## hexagonal NbZr3C2N2 (P-6m2), neutral Zr vacancy defect (Vac_Zr) (next to 3 C and 3 N), 32-atom host supercell, chemical potentials taken from the elemental phases
r²SCAN results
formation energy: 5.55 eV

## tetragonal PtRhRu2 (P4mm), neutral Ru vacancy defect (Vac_Ru) (next to 4 Rh and 8 Ru), 32-atom host supercell, chemical potentials taken from the elemental phases
PET-OMAD-S (machine-learned potential) results
formation energy: 2.73 eV

## triclinic NbZr2HfTe8 (P-1), neutral Te vacancy defect (Vac_Te) (site 2 of 4), 24-atom host supercell, chemical potentials taken from the elemental phases
HSE06+D3(BJ) results
remark: doubtful: it includes the strain energy of another functional's geometry
formation energy: 3.06 eV

## trigonal Pt3S2Se2Te2 (P3m1), neutral S vacancy defect (Vac_S) (site 1 of 2), 36-atom host supercell, chemical potentials taken from the elemental phases
r²SCAN results
remark: doubtful: it includes the strain energy of another functional's geometry
formation energy: 1.33 eV

## NbPd5Zn (P4/mmm), neutral Pd vacancy (11-fold site), 28-atom cell, from the pure elements
HSE results
remark: doubtful: it includes the strain energy of another functional's geometry
formation energy: 2.08 eV

## Cs2AuBr7 (I4/mmm), neutral Br interstitial, 30-atom cell, from the pure elements
GGA-PBEsol results
remark: doubtful: the cell, or its vacuum, may be too small for this result
formation energy: 0.86 eV

## rhombohedral Al3B2As5 (R3m), neutral B vacancy defect (Vac_B) (site 2 of 2), 70-atom host supercell, chemical potentials taken from the elemental phases
r²SCAN results
remark: doubtful: the cells may differ in a second way, such as a distortion that only some of them made, so their differences needn't come from the stated change
formation energy: 1.45 eV

## rhombohedral Al4Ga3P2As5 (R3m), neutral As-on-Ga antisite (As_Ga) (site 3 of 3), 56-atom host supercell, chemical potentials taken from the elemental phases
r²SCAN+SOC results
remark: doubtful: it includes the strain energy of another functional's geometry
formation energy: 2.45 eV

## tetragonal AlIn2Te4 (I-42m), neutral Te vacancy defect (Vac_Te), 28-atom host supercell, chemical potentials taken from the elemental phases
r²SCAN+rVV10+SOC results
remark: doubtful: it includes the strain energy of another functional's geometry
formation energy: 1.10 eV

## tetragonal Ti2Ba2O5 (P4/mmm), neutral Ba-on-Ti antisite (Ba_Ti), 36-atom host supercell, chemical potentials taken from the elemental phases
r²SCAN+SOC results
remark: doubtful: it includes the strain energy of another functional's geometry
formation energy: 2.15 eV

## CsCd4P3 (P4/mmm), neutral H interstitial, 32-atom cell, from the pure elements
PET-OMat-S (machine-learned potential) results
formation energy: 0.37 eV

## cubic Cu2Ag (Fd-3m), neutral Ag vacancy defect (Vac_Ag), 24-site supercell, μ_Ag at the Ag-rich limit
r²SCAN results
formation energy: 1.39 eV

## orthorhombic AlGa3P3As (Pmm2), neutral Al vacancy defect (Vac_Al) (next to 2 As and 2 P), 32-atom host supercell, chemical potentials taken from the elemental phases
SevenNet-l3i5 (machine-learned potential) results
formation energy: 3.32 eV

## Pb3Bi2S6 (P-1), neutral S vacancy (site 7 of 7), 44-atom cell, from the pure elements
GGA-PBEsol results
formation energy: 1.81 eV

## hexagonal SnPdZr (P63/mmc), neutral Pd-on-Sn antisite (Pd_Sn), 36-atom host supercell, chemical potentials taken from the elemental phases
GGA-PBEsol results
formation energy: -0.07 eV

## orthorhombic TlAuSb (Pna21), neutral Tl vacancy defect (Vac_Tl) (site 2 of 2), 24-atom host supercell, chemical potentials taken from the elemental phases
HSE results
remark: doubtful: it includes the strain energy of another functional's geometry
formation energy: 0.58 eV

## WMo2S5Te (P3m1), neutral Mo-on-W antisite, 63-atom cell, from the pure elements
rVV10 results
formation energy: -0.24 eV

## Sc2CuGa2 (P4/mbm), neutral Sc vacancy, 30-atom cell, from the pure elements
HSE results
remark: doubtful: it includes the strain energy of another functional's geometry
formation energy: 3.30 eV

## Ga6AlN3P4 (R3m), neutral Al-on-Ga antisite (site 2 of 6), 42-atom cell, from the pure elements
PET-OMAD-S+D3(BJ) (machine-learned potential) results
formation energy: -0.20 eV

## monoclinic Al3Ga3In2N8 (Cm), neutral Al-on-Ga antisite (Al_Ga) (site 2 of 3), 32-atom host supercell, chemical potentials taken from the elemental phases
PET-OMat-S (machine-learned potential) results
formation energy: -1.84 eV

## triclinic Al11RhLa (P-1), neutral Al vacancy defect (Vac_Al) (next to 8 Al and 2 Rh), 26-atom host supercell, chemical potentials taken from the elemental phases
MACE-MPA-0 (machine-learned potential) results
formation energy: 0.43 eV

## tetragonal Al4NiRh2Ru (P4mm), neutral Al vacancy defect (Vac_Al) (next to 6 Al, 4 Rh and 4 Ru), 32-atom host supercell, chemical potentials taken from the elemental phases
r²SCAN results
remark: doubtful
formation energy: 4.04 eV

## hexagonal Al3CuTi2 (P63/mmc), neutral Ti-on-Al antisite (Ti_Al), 36-atom host supercell, chemical potentials taken from the elemental phases
MACE-MPA-0 (machine-learned potential) results
formation energy: 0.86 eV

## cubic Ru3TaB (Pm-3m), neutral Ru self-interstitial (Ru_i), 40-atom host supercell, chemical potentials taken from the elemental phases
PET-OMat-S (machine-learned potential) results
formation energy: 4.12 eV